Mg6CdZnO8 in P4/mmm | r2SCAN meta-GGA | K0: 166 GPa